Calculated properties

At the a tunnelling model on r²SCAN (our DFT code, on VASP's structure, k points: 4) level, Ga for Si in the film (site 1, with 2 Ge and 2 Si as neighbours) at a contact of amorphous Ti0.50(Si,Ge)0.50 on Si0.5Ge0.5, sample 11 shows a log base 10 of the area-specific contact resistance in Ω cm² of -9.25. At the a tunnelling model on r²SCAN (VASP, relaxed) level, substitutional Se on Si site 1 of plane 2, with 4 Si nearest neighbors, in sample 2 of an amorphous Ti₀.₃₃Si₀.₆₇ contact to Si shows a log base 10 of the area-specific contact resistance in Ω cm² of -9.44. At the a tunnelling model on r²SCAN (VASP, relaxed) level, a-Ni₀.₅₀(Si,Ge)0.50/Si₀.₅Ge₀.₅ contact sample #4 with Si-site Se (plane 2, site #4, neighbors 1 × Ni, 2 × Ge, 2 × Si) shows a log base 10 of the area-specific contact resistance in Ω cm² of -9.27. According to a tunnelling model on r²SCAN (VASP, relaxed), wide sample 9 of an amorphous Ti₀.₅₀(Si,Ge)0.50 contact on Si₀.₅Ge₀.₅ with In in place of Si at site 2 of atomic layer 1 (neighboring atoms: 1 Ti, 1 Ge and 3 Si) has a log base 10 of the area-specific contact resistance in Ω cm² of -9.17. According to a tunnelling model on HSE06 (VASP, unrelaxed), substitutional Sb on Si site 4 of plane 3, with 4 Si nearest neighbors, in sample 14 of an amorphous Ti₀.₅₀Si₀.₅₀ contact to Si has a log base 10 of the area-specific contact resistance in Ω cm² of -9.42. At the a tunnelling model on HSE06+SOC level, the a-Ti₀.₅₀Si₀.₅₀/Si contact with Si-site In in the film (wide sample #4, site #22, neighbors 8 × Ti, 2 × Si) shows a log base 10 of the area-specific contact resistance in Ω cm² of -8.04. At the a tunnelling model on r²SCAN (VASP, relaxed) level, C in a void of the film (site 1, with 1 Ti and 1 Si as neighbours) at a contact of amorphous Ti0.50Si0.50 on Si, wide sample 8 shows a log base 10 of the area-specific contact resistance in Ω cm² of -9.12. According to a tunnelling model on r²SCAN (VASP, relaxed), As substituting for Ge in plane 3 at the interface of amorphous Ti₀.₃₃(Si,Ge)0.67 on Si₀.₅Ge₀.₅ (site 4, with 1 Ti, 1 Ge and 3 Si neighbors, sample 4) has a log base 10 of the area-specific contact resistance in Ω cm² of -9.39. At the a tunnelling model on HSE06+SOC level, substitutional Al on Si site 4 of plane 4, with 4 Si nearest neighbors, in sample 9 of an amorphous Ti₀.₅₀Si₀.₅₀ contact to Si shows a log base 10 of the area-specific contact resistance in Ω cm² of -9.03. At the a tunnelling model on r²SCAN (our DFT code, unrelaxed) level, a-Ti₀.₆₂(Si,Ge)0.38/Si₀.₅Ge₀.₅ contact sample #3 with Si-site Sn (plane 1, site #1, neighbors 3 × Ti, 2 × Ge, 1 × Si) shows a log base 10 of the area-specific contact resistance in Ω cm² of -8.93. According to a tunnelling model on r²SCAN (VASP, relaxed), P replacing Ge at site 3 of an amorphous Ti₀.₅₀(Si,Ge)0.50 film in contact with Si₀.₅Ge₀.₅ (sample 4, coordination: 4 Ti, 2 Ge, 1 Si) has a log base 10 of the area-specific contact resistance in Ω cm² of -9.10. According to a tunnelling model on HSE06+SOC, the P dopant occupying void site 3, surrounded by 4 Ti and 4 Si atoms, in the film of amorphous-Ti₀.₅₀Si₀.₅₀-on-Si contact sample 17 has a log base 10 of the area-specific contact resistance in Ω cm² of -8.90. At the a tunnelling model on HSE06+SOC level, the a-Ti₀.₅₀Si₀.₅₀/Si contact with Si-site As in the film (wide sample #3, site #6, neighbors 7 × Ti, 2 × Si) shows a log base 10 of the area-specific contact resistance in Ω cm² of -9.25. At the a tunnelling model on HSE06+SOC level, Sn substituting for Si on the film side of the interface between Si and amorphous Ti₀.₃₃Si₀.₆₇ (sample 3, site 1, 4-fold coordinated by Si) shows a log base 10 of the area-specific contact resistance in Ω cm² of -8.77. At the a tunnelling model on HSE06+SOC level, the a-Ti₀.₅₀Si₀.₅₀/Si contact with Si-site S in the film (wide sample #8, site #15, neighbors 6 × Ti, 2 × Si) shows a log base 10 of the area-specific contact resistance in Ω cm² of -8.92. According to a tunnelling model on r²SCAN (VASP, relaxed), the B-doped a-Ti₀.₅₀(Si,Ge)0.50/Si₀.₅Ge₀.₅ contact (wide sample 9, dopant on Si site 1 in plane 2, coordination: 3 Ge + 1 Si) has a log base 10 of the area-specific contact resistance in Ω cm² of -9.25. At the a tunnelling model on r²SCAN (VASP, relaxed, k points: 4) level, Al for Si in plane 5 (site 1, with 2 Ge and 2 Si as neighbours) at a contact of amorphous Ti0.50(Si,Ge)0.50 on Si0.5Ge0.5, sample 2 shows a log base 10 of the area-specific contact resistance in Ω cm² of -9.40.